First-principles data

| crystal | space group | system | theory | remark | result |
|---|---|---|---|---|---|
| Al8Pd3Pt3 | P2/m, No. 10 | - | MS-PBEl | doubtful: it includes the strain energy of another functional's geometry | formation energy -0.78 eV/atom |
| ordered Hf0.8Zr0.2Fe | P4/mmm, No. 123 | - | DFT-HSE06 | - | density of states within about 0.2 eV of the Fermi level 0.120 states/eV per atom |
| Ca2CoAu3 | C2/m | - | DFT-r2SCAN | - | formation energy -0.48 eV/atom |
| Br3NaSn | P1, No. 1 | - | GW (G₀W₀@r2SCAN) | - | calculated band gap 3.49 eV |
| As2CaCu4 | R-3m, No. 166 | shear strain of +3.6% between the [11-20] and [1-100] directions | DFT-PBEsol | - | density of states within about 0.2 eV of the Fermi level 0.216 states/eV per atom; energy relative to the unstrained cell 3.236 meV/atom; shear stress 1.845 GPa |
| Fe3Ni3Pd2Pt4 | P2/m, No. 10 | - | PET-OMat-S (machine-learned potential) | - | bulk modulus 129 GPa |
| CrFe3Nb2 | P6_3/mmc, No. 194 | -1.2% [0001] uniaxial strain | DFT-PBEsol | - | lattice constant a 4.812 Å; lattice constant c 7.530 Å; density 8.916 g/cm³; mean distance to the nearest neighbour 2.467 Å; shortest distance from Cr to its first shell of neighbours 2.363 Å; longest distance from Cr to its first shell of neighbours 2.363 Å |
| Cl4F2K2Te | I4/mmm, No. 139 | - | HSE06+BSE | - | binding energy of the lowest direct exciton 1.185 eV; energy of the lowest bright exciton 2.633 eV; refractive index at 589 nm with excitons 2.041 |
| Au2Ni3Ti | Cmmm, No. 65 | - | DFT-r2SCAN | - | density 12.69 g/cm³; mean distance to the nearest neighbour 2.588 Å; lattice constant a 3.861 Å; lattice constant b 11.71 Å; lattice constant c 3.577 Å; mean distance from the Ni site to its 12 nearest neighbours 2.676 Å |
| RuSe4Sr2 | I4/mmm, No. 139 | - | MACE-MPA-0 (machine-learned potential) | - | bulk modulus 50 GPa |
| Pd2CuGa | P4/mmm | -1.6% biaxial strain in the (001) plane | HISS | - | volume 13.6 Å³/atom |
| PuNTe | P4/nmm | - | rVV10+SOC | - | magnetic moment 1.07 μB/atom |